First-principles data

Compound & Space group & Case & Theory & Remark & Surface energy per unit area [J/m²] \\
\hline
stannite Cu2ZnGeS4(110) surface & I-42m, tetragonal & top layer a half-occupied layer of Cu2S2, then ZnGeS2 & DFT (r2SCAN) & - & 0.70 \\
orthorhombic Cs2KTiF6(011) surface & Immm, orthorhombic & top layer a half-occupied layer of K, then Cs & r²SCAN+U & The ionisation energy lies outside the usual range, so it may be wrong & 0.36 \\
FeB-type EuCu(001) surface & - & top layer Cu, then Eu & DFT (r2SCAN) & - & 0.81 \\
SiP & R-3m & (0001) surface, ending in P over Si & r²SCAN+rVV10 & - & 0.15 \\
Cs2PtH6 & Fm-3m & (111) surface, ending in Cs over 3 H & DFT (r2SCAN) & - & 0.13 \\
Sr2HoRuO6 & P21/c & (10-1) surface, ending in O over O and O & DFT (r2SCAN) & - & 1.36 \\
monoclinic Y5Si4(100) surface & P21/c, monoclinic & top layer Si, then Y and Y & DFT (r2SCAN) & - & 1.12 \\
orthorhombic RhVO4(110) surface & Cmcm, orthorhombic & top layer V, then O & DFT (r2SCAN) & - & 1.26 \\